Computed values

Within Boltzmann equation in PET-OMat, on a structure that the potential relaxed and DFT didn't, SrCr2VO6 in No. 36 (temperature: 300) is found to have a mean lattice thermal conductivity at 300 K by the Boltzmann equation in a learned potential of 6.67 W/(m K), a lattice thermal conductivity in its best direction at 300 K by the Boltzmann equation in a learned potential of 8.94 W/(m K), a lattice thermal conductivity in its worst direction at 300 K by the Boltzmann equation in a learned potential of 2.80 W/(m K), a ratio of the best direction's lattice thermal conductivity to the worst's at 300 K by the Boltzmann equation in a learned potential of 3.20, a mean lattice thermal conductivity with one isotope of each element at 300 K by the Boltzmann equation in a learned potential of 6.69 W/(m K) and a mean width of the phonons, as a share of their frequency, at 300 K by the Boltzmann equation in a learned potential of 1.56 %.

La4Se3O7 in P-1 (temperature: 300) was studied in Boltzmann equation in PET-MAD, on a structure that the potential relaxed and DFT didn't, where its mean lattice thermal conductivity at 300 K by the Boltzmann equation in a learned potential equals 1.27 W/(m K), its lattice thermal conductivity in its best direction at 300 K by the Boltzmann equation in a learned potential equals 1.73 W/(m K), its lattice thermal conductivity in its worst direction at 300 K by the Boltzmann equation in a learned potential equals 0.59 W/(m K), its ratio of the best direction's lattice thermal conductivity to the worst's at 300 K by the Boltzmann equation in a learned potential equals 2.91, its mean lattice thermal conductivity with one isotope of each element at 300 K by the Boltzmann equation in a learned potential equals 1.28 W/(m K) and its mean width of the phonons, as a share of their frequency, at 300 K by the Boltzmann equation in a learned potential equals 4.02 %.

Within Boltzmann equation in PET-MAD, on a structure that the potential relaxed and DFT didn't, BiCuO2 in P21/m (temperature: 300) is found to have a mean lattice thermal conductivity at 300 K by the Boltzmann equation in a learned potential of 4.60 W/(m K), a lattice thermal conductivity in its best direction at 300 K by the Boltzmann equation in a learned potential of 6.04 W/(m K), a lattice thermal conductivity in its worst direction at 300 K by the Boltzmann equation in a learned potential of 3.02 W/(m K), a ratio of the best direction's lattice thermal conductivity to the worst's at 300 K by the Boltzmann equation in a learned potential of 2.00, a mean lattice thermal conductivity with one isotope of each element at 300 K by the Boltzmann equation in a learned potential of 4.61 W/(m K) and a mean width of the phonons, as a share of their frequency, at 300 K by the Boltzmann equation in a learned potential of 3.52 %.

Within Boltzmann equation in PET-OMat, on a structure that the potential relaxed and DFT didn't, MgNiO2 in No. 146 (temperature: 300) is found to have a mean lattice thermal conductivity at 300 K by the Boltzmann equation in a learned potential of 13.13 W/(m K), a lattice thermal conductivity in its best direction at 300 K by the Boltzmann equation in a learned potential of 14.01 W/(m K), a lattice thermal conductivity in its worst direction at 300 K by the Boltzmann equation in a learned potential of 12.69 W/(m K), a ratio of the best direction's lattice thermal conductivity to the worst's at 300 K by the Boltzmann equation in a learned potential of 1.10, a mean lattice thermal conductivity with one isotope of each element at 300 K by the Boltzmann equation in a learned potential of 13.23 W/(m K) and a mean width of the phonons, as a share of their frequency, at 300 K by the Boltzmann equation in a learned potential of 1.37 %.

vanadium(II) fluoride in No. 62 (temperature: 300) was studied in Boltzmann equation in PET-OMat, on a structure that the potential relaxed and DFT didn't (remark: without scattering by spins), where its mean lattice thermal conductivity at 300 K by the Boltzmann equation in a learned potential equals 13.75 W/(m K), its lattice thermal conductivity in its best direction at 300 K by the Boltzmann equation in a learned potential equals 26.32 W/(m K), its lattice thermal conductivity in its worst direction at 300 K by the Boltzmann equation in a learned potential equals 7.38 W/(m K), its ratio of the best direction's lattice thermal conductivity to the worst's at 300 K by the Boltzmann equation in a learned potential equals 3.57, its mean lattice thermal conductivity with one isotope of each element at 300 K by the Boltzmann equation in a learned potential equals 13.77 W/(m K) and its lattice thermal conductivity along a at 300 K by the Boltzmann equation in a learned potential equals 7.54 W/(m K).

Within Boltzmann equation in PET-MAD, on a structure that the potential relaxed and DFT didn't, HgZnSnTe2Se2 in No. 113 (temperature: 300) is found to have a mean lattice thermal conductivity at 300 K by the Boltzmann equation in a learned potential of 1.24 W/(m K), a lattice thermal conductivity in its best direction at 300 K by the Boltzmann equation in a learned potential of 1.32 W/(m K), a lattice thermal conductivity in its worst direction at 300 K by the Boltzmann equation in a learned potential of 1.08 W/(m K), a ratio of the best direction's lattice thermal conductivity to the worst's at 300 K by the Boltzmann equation in a learned potential of 1.22, a mean lattice thermal conductivity with one isotope of each element at 300 K by the Boltzmann equation in a learned potential of 1.25 W/(m K) and a mean width of the phonons, as a share of their frequency, at 300 K by the Boltzmann equation in a learned potential of 2.31 %.

Within Boltzmann equation in PET-MAD, on a structure that the potential relaxed and DFT didn't, LaZnGa2AlP4O in R3m (temperature: 300) is found to have a mean lattice thermal conductivity at 300 K by the Boltzmann equation in a learned potential of 12.53 W/(m K), a lattice thermal conductivity in its best direction at 300 K by the Boltzmann equation in a learned potential of 15.14 W/(m K), a lattice thermal conductivity in its worst direction at 300 K by the Boltzmann equation in a learned potential of 7.29 W/(m K), a ratio of the best direction's lattice thermal conductivity to the worst's at 300 K by the Boltzmann equation in a learned potential of 2.08, a mean lattice thermal conductivity with one isotope of each element at 300 K by the Boltzmann equation in a learned potential of 12.80 W/(m K) and a mean width of the phonons, as a share of their frequency, at 300 K by the Boltzmann equation in a learned potential of 1.17 %.

YZnAsO in No. 166 (temperature: 300) was studied in Boltzmann equation in PET-MAD, on a structure that the potential relaxed and DFT didn't, where its mean lattice thermal conductivity at 300 K by the Boltzmann equation in a learned potential equals 5.41 W/(m K), its lattice thermal conductivity in its best direction at 300 K by the Boltzmann equation in a learned potential equals 6.08 W/(m K), its lattice thermal conductivity in its worst direction at 300 K by the Boltzmann equation in a learned potential equals 4.06 W/(m K), its ratio of the best direction's lattice thermal conductivity to the worst's at 300 K by the Boltzmann equation in a learned potential equals 1.50, its mean lattice thermal conductivity with one isotope of each element at 300 K by the Boltzmann equation in a learned potential equals 5.46 W/(m K) and its mean width of the phonons, as a share of their frequency, at 300 K by the Boltzmann equation in a learned potential equals 2.70 %.

HgCd2ZnS4 in P-42m (temperature: 300) was studied in Boltzmann equation in PET-MAD, on a structure that the potential relaxed and DFT didn't, where its mean lattice thermal conductivity at 300 K by the Boltzmann equation in a learned potential equals 1.74 W/(m K), its lattice thermal conductivity in its best direction at 300 K by the Boltzmann equation in a learned potential equals 1.81 W/(m K), its lattice thermal conductivity in its worst direction at 300 K by the Boltzmann equation in a learned potential equals 1.71 W/(m K), its ratio of the best direction's lattice thermal conductivity to the worst's at 300 K by the Boltzmann equation in a learned potential equals 1.06, its mean lattice thermal conductivity with one isotope of each element at 300 K by the Boltzmann equation in a learned potential equals 1.77 W/(m K) and its mean width of the phonons, as a share of their frequency, at 300 K by the Boltzmann equation in a learned potential equals 2.67 %.

palladium oxide in No. 131 (temperature: 300) was studied in Boltzmann equation in PET-MAD, on a structure that the potential relaxed and DFT didn't, where its mean lattice thermal conductivity at 300 K by the Boltzmann equation in a learned potential equals 72.51 W/(m K), its lattice thermal conductivity in its best direction at 300 K by the Boltzmann equation in a learned potential equals 79.39 W/(m K), its lattice thermal conductivity in its worst direction at 300 K by the Boltzmann equation in a learned potential equals 69.08 W/(m K), its ratio of the best direction's lattice thermal conductivity to the worst's at 300 K by the Boltzmann equation in a learned potential equals 1.15, its mean lattice thermal conductivity with one isotope of each element at 300 K by the Boltzmann equation in a learned potential equals 85.17 W/(m K) and its mean width of the phonons, as a share of their frequency, at 300 K by the Boltzmann equation in a learned potential equals 0.36 %.

VPO5 in P-4 (temperature: 300) was studied in Boltzmann equation in PET-MAD, on a structure that the potential relaxed and DFT didn't, where its mean lattice thermal conductivity at 300 K by the Boltzmann equation in a learned potential equals 3.82 W/(m K), its lattice thermal conductivity in its best direction at 300 K by the Boltzmann equation in a learned potential equals 4.56 W/(m K), its lattice thermal conductivity in its worst direction at 300 K by the Boltzmann equation in a learned potential equals 2.35 W/(m K), its ratio of the best direction's lattice thermal conductivity to the worst's at 300 K by the Boltzmann equation in a learned potential equals 1.94, its mean lattice thermal conductivity with one isotope of each element at 300 K by the Boltzmann equation in a learned potential equals 3.82 W/(m K) and its mean width of the phonons, as a share of their frequency, at 300 K by the Boltzmann equation in a learned potential equals 1.67 %.

BaTaNbSe4 in No. 57 (temperature: 300) was studied in Boltzmann equation in PET-MAD, on a structure that the potential relaxed and DFT didn't, where its mean lattice thermal conductivity at 300 K by the Boltzmann equation in a learned potential equals 3.00 W/(m K), its lattice thermal conductivity in its best direction at 300 K by the Boltzmann equation in a learned potential equals 3.95 W/(m K), its lattice thermal conductivity in its worst direction at 300 K by the Boltzmann equation in a learned potential equals 1.98 W/(m K), its ratio of the best direction's lattice thermal conductivity to the worst's at 300 K by the Boltzmann equation in a learned potential equals 2.00, its mean lattice thermal conductivity with one isotope of each element at 300 K by the Boltzmann equation in a learned potential equals 3.03 W/(m K) and its mean width of the phonons, as a share of their frequency, at 300 K by the Boltzmann equation in a learned potential equals 0.99 %.